{"formula": "TaAs", "sg": "P-6m2", "xc": "r2SCAN meta-GGA", "density of states within about 0.2 eV of the Fermi energy [states/eV per atom]": 0.139, "direction-averaged Drude plasma frequency [eV]": 1.906, "intraband plasma energy for polarisation parallel to the c axis [eV]": 2.347, "⟨ρλ⟩ (orientational average) [10⁻¹⁶ Ω m²]": 61.51, "basal-plane ρλ [10⁻¹⁶ Ω m²]": 78.95, "c-axis resistivity scaling figure of merit (ρ_0λ) [10⁻¹⁶ Ω m²]": 42.65}
{"formula": "AlBN2", "sg": "P3m1, no. 156", "case": "uniaxial strain ∥ [1-100]: -0.75%", "xc": "r2SCAN meta-GGA", "hole eff. mass (directional harmonic avg.) [m_e]": 0.807}